compound  theory  remark  thermodynamic threshold energy at 0 K [eV]
the gas-phase ion-pair formation e⁻ + TiH3Cl → TiH2Cl⁺ (rearranged) + H⁻ + e⁻  r²SCAN-D4//ωB97X-D3(BJ)  not checked against measurements  9.25